monoclinic SnBrI3 (space group P21, no. 4), under 4 GPa by r2SCAN+D3(BJ) (remark: doubtful) → lowest optical phonon at the zone centre (negative if imaginary) 18.47 cm⁻¹
rhombohedral Ba2PtSe (space group R-3m, no. 166) by PET-OMat-S+D3(BJ) (machine-learned potential) → lowest optical phonon at the zone centre (negative if imaginary) 65.68 cm⁻¹, mean lattice thermal conductivity at 300 K 2.704 W/(m K), lattice thermal conductivity across the c axis at 300 K 2.643 W/(m K), lattice thermal conductivity along the c axis at 300 K 2.825 W/(m K), mean lattice thermal conductivity at 300 K with a single isotope of each element 2.719 W/(m K)
tetragonal Hf2GeN4 (space group I-42d, no. 122) by PBEsol → formation energy -1.1 eV per atom
tetragonal NiCuAs (space group P4/nmm, no. 129) by PBEsol → lowest optical phonon at the zone centre (negative if imaginary) 88.07 cm⁻¹
D022 VNi3, +1.6% axial strain along [001] at fixed cross-section by r²SCAN → theoretical band gap 0.0 eV
rhombohedral Sc3C (space group R-3c, no. 167) by PBEsol (remark: without LO-TO splitting) → highest zone-center phonon 438 cm⁻¹
cubic Ca2AuGa (space group Fm-3m, no. 225) by PBEsol+D3 → volume 23 Å³ per atom
trigonal HfPt2Se3Te3 (space group P3m1, no. 156) by rev-vdW-DF2 → volume 25 Å³ per atom
trigonal Ta2Mo2CN (space group P-3m1, no. 164) by PBEsol → resistivity times mean free path, ρλ (in the basal plane) 9.060 10⁻¹⁶ Ω m², resistivity times mean free path, ρλ (along c) 13.01 10⁻¹⁶ Ω m², Poisson's ratio (Hill average) 0.302, longitudinal speed of sound in a polycrystal 5.977 km/s, transverse speed of sound in a polycrystal 3.182 km/s, elastic Debye temperature 451.7 K
TiRuIrPt (space group Pmmm) by M06-SX → density of states within about 0.2 eV of the Fermi level 0.371 states/eV per atom, mean Fermi velocity 7.522 10⁵ m/s
rhombohedral In5Al2P4As3 (space group R3m, no. 160), biaxially strained by +2.4% in the (0001) plane by HSE06 → volume 26 Å³ per atom
Nb2O5 (space group C2/m), +1.6% uniaxial strain along [100], other dimensions held by PBEsol → static dielectric constant 36; vs experimental value: unstrained Nb2O5 (amorphous): static permittivity 41.4 (ac value)